monoclinic ZrO2 [P21/c], vacancy of O, charge +1, spin 1/2, on the O site with 3 Zr at a mean 2.09 Å, about C1 symmetry, nucleus: O with 4 Zr at 2.13 to 2.31 Å, 6.09 Å from the atom with the most spin by r²SCAN on HSE06 geometries (remark: in a test radical the isotropic part was over 25% off the all-electron value) → isotropic ¹⁷O hyperfine coupling a -13.5 MHz, axial ¹⁷O hyperfine coupling b (A∥ = a + 2b) -1.45 MHz
alpha-aluminum oxide [R3̄c, #167], O-site vacancy, charge +1, spin 1/2, about C2 symmetry, nucleus: O with 4 Al at 1.84 to 1.98 Å, 1.84 Å from the atom with the most spin, mean of 2 alike by DD-PBE0 on HSE06 geometries → isotropic ¹⁷O hyperfine coupling a -11.3 MHz, axial ¹⁷O hyperfine coupling b (A∥ = a + 2b) -2.64 MHz, quadrupole coupling eQVzz/h of ¹⁷O 2.26 MHz, net spin on the atom (in its Voronoi cell) 0.018 electrons
α-quartz SiO2 [P3221], Os on Si's site, charge +1, spin 1/2, about C2 symmetry, nucleus: O with 1 Si at 1.67 Å and 1 Os at 1.83 Å, 1.83 Å from the atom with the most spin, mean of 2 alike by PBEsol on HSE06 geometries → isotropic ¹⁷O hyperfine coupling a -4.96 MHz, axial ¹⁷O hyperfine coupling b (A∥ = a + 2b) -17.3 MHz, quadrupole coupling eQVzz/h of ¹⁷O -6.15 MHz, net spin on the atom (in its Voronoi cell) 0.103 electrons
wurtzite ZnO [P63mc], interstitial N, charge +2, spin 1/2, about Cs symmetry, nucleus: O with 4 Zn at 1.93 to 1.98 Å, 4.17 Å from the atom with the most spin, mean of 2 alike by r²SCAN on HSE06 geometries (remark: this charge is never the stable one; in a test radical the isotropic part was over 25% off the all-electron value) → isotropic ¹⁷O hyperfine coupling a -3.12 MHz, axial ¹⁷O hyperfine coupling b (A∥ = a + 2b) -0.86 MHz
monoclinic IGZO (InGaZnO₄) [P2/m, #10], antisite Ga on the Zn sublattice next to antisite Zn on the Ga sublattice, Ga and Zn ordered in rows, charge +1, spin 1/2, about C1 symmetry, nucleus: O with 3 Zn at 1.96 to 2.01 Å and 1 Ga at 2.01 Å, 2.59 Å from the atom with the most spin by HSE06 hybrid DFT → isotropic ¹⁷O hyperfine coupling a -14.3 MHz, axial ¹⁷O hyperfine coupling b (A∥ = a + 2b) -19.5 MHz, quadrupole coupling eQVzz/h of ¹⁷O -2.78 MHz, field-gradient asymmetry η 0.34, net spin on the atom (in its Voronoi cell) 0.112 electrons, net s spin on the atom (in its PAW sphere) 0.003 electrons
HfZrO4 [Pc], C on O's site, polar orthorhombic phase, Hf and Zr in alternate (001) planes, charge +1, spin 1/2, on the O site with 2 Hf and 2 Zr at a mean 2.19 Å, about C1 symmetry, nucleus: O with 2 Zr at 2.04 to 2.27 Å and 1 Hf at 2.08 Å, 2.57 Å from the atom with the most spin by HSE06 hybrid DFT (remark: this charge is never the stable one) → isotropic ¹⁷O hyperfine coupling a -19.4 MHz, axial ¹⁷O hyperfine coupling b (A∥ = a + 2b) -6.13 MHz, quadrupole coupling eQVzz/h of ¹⁷O 1.76 MHz, field-gradient asymmetry η 0.25, net spin on the atom (in its Voronoi cell) 0.041 electrons, net s spin on the atom (in its PAW sphere) 0.002 electrons
monoclinic hafnia, Hf-site Sn next to an O-site vacancy, charge +1, spin 1/2, on the O site with 3 Hf at a mean 2.08 Å, about C1 symmetry, nucleus: O with 3 Hf at 2.06 to 2.09 Å, 3.54 Å from the atom with the most spin by r²SCAN on HSE06 geometries (remark: this charge is never the stable one; in a test radical the isotropic part was over 25% off the all-electron value) → isotropic ¹⁷O hyperfine coupling a -8.88 MHz, axial ¹⁷O hyperfine coupling b (A∥ = a + 2b) -2.57 MHz
β-Si3N4 [P63/m], Mg on Si's site next to O on N's site, charge 0, spin 1/2, on the N site with 3 Si at a mean 1.74 Å, about C1 symmetry, nucleus: O with 2 Si at 1.68 to 1.70 Å and 1 Mg at 1.96 Å, part of the defect, 3.2 Å from the atom with the most spin by r²SCAN on HSE06 geometries (remark: in a test radical the isotropic part was over 25% off the all-electron value) → isotropic ¹⁷O hyperfine coupling a 1.48 MHz, axial ¹⁷O hyperfine coupling b (A∥ = a + 2b) -0.22 MHz
hexagonal lanthana, O-site vacancy, charge +1, spin 1/2, on the O site with 6 La at a mean 2.73 Å, about D3d symmetry, nucleus: O with 6 La at 2.69 to 2.76 Å, 5.11 Å from the atom with the most spin, mean of 2 alike by DD-PBE0 on HSE06 geometries → isotropic ¹⁷O hyperfine coupling a -0.54 MHz, axial ¹⁷O hyperfine coupling b (A∥ = a + 2b) -0.07 MHz, quadrupole coupling eQVzz/h of ¹⁷O 0.58 MHz, net spin on the atom (in its Voronoi cell) 0.000 electrons
bixbyite indium(III) oxide [Ia3̄, #206], In-site Ca, charge 0, spin 1/2, on the In site with 6 O at a mean 2.18 Å, about C1 symmetry, nucleus: O with 4 In at 2.13 to 2.29 Å, 2.73 Å from the atom with the most spin by DD-PBE0 on HSE06 geometries (remark: a lower, rearranged state exists) → isotropic ¹⁷O hyperfine coupling a -11.1 MHz, axial ¹⁷O hyperfine coupling b (A∥ = a + 2b) -16.3 MHz, quadrupole coupling eQVzz/h of ¹⁷O -1.68 MHz, net spin on the atom (in its Voronoi cell) 0.092 electrons
anatase TiO2 [I41/amd], Fe on Ti's site, charge 0, spin 2, about D2d symmetry, nucleus: O with 1 Fe at 1.83 Å and 2 Ti at 2.01 Å, 1.83 Å from the atom with the most spin, mean of 2 alike by HSE06 hybrid DFT → isotropic ¹⁷O hyperfine coupling a -4.80 MHz, axial ¹⁷O hyperfine coupling b (A∥ = a + 2b) 5.39 MHz, quadrupole coupling eQVzz/h of ¹⁷O -4.81 MHz, field-gradient asymmetry η 0.57, net spin on the atom (in its Voronoi cell) -0.002 electrons, net s spin on the atom (in its PAW sphere) 0.002 electrons